DFT results

α-cristobalite SiO2 cut along the (101) plane and hydroxylated to 4.9 Q³ Si–OH groups per nm², etch step (*O)Si(OH)3 + H2O(g) → *OH + Si(OH)4(g) (H2O breaking the last Si-O back bond, with a neighbouring group of the surface as the proton's relay; once the site has reacted with 2 H2O), 1.63 nm² surface cell by HSE06-D3(BJ)//r2SCAN+rVV10 with a CCSD(T) cluster correction (remark: not checked against measurements) → reactant adsorption energy (negative if bound) -0.65 eV, ΔE (separated reactants → separated products) 0.84 eV, energy change on forming the adsorbed products from the separated reactants -0.35 eV, E_des of the gaseous product 1.19 eV
otherwise H-covered Si(001)-2×1 with rebonded SB steps, reaction SiH3CH3(g) → SiH2CH3* + H* (dissociative adsorption) at the two atoms of the upper terrace's last dimer (bare Si and bare Si), 4.73 nm² cell by HSE06-D3(BJ)//r2SCAN+rVV10 (remark: not checked against measurements) → adsorption energy before reaction (negative if bound) -0.42 eV, energy change on going from the separated reactants to the product -2.39 eV